Calculated properties

formula & system & theory & remark & result \\
\hline
Ru(0001) (clean surface) & reaction SiH(NMe2)3 → Si(NMe2)3* + H* (SiH(NMe2)3 = tris(dimethylamino)silane) at a full inhibitor layer of (dimethylamino)trimethylsilane (bound by SiMe3(NMe2) → SiC5H14N* + ½ H2; 1.9 per nm²), 1.57 nm² surface unit cell & r2SCAN+rVV10 & not checked against measurements; the inhibitors move aside, over an unknown barrier & reaction energy from the separated reactants to the adsorbed products -1.42 eV \\
reaction CH$_2$C(O)CHC(C)O* + O* → CH$_2$C(O)CC(C)O* + OH* on the Mo(321) surface & - & r2SCAN+rVV10//rev-vdW-DF2 & not checked against measurements & reaction energy with each species adsorbed separately 0.75 eV \\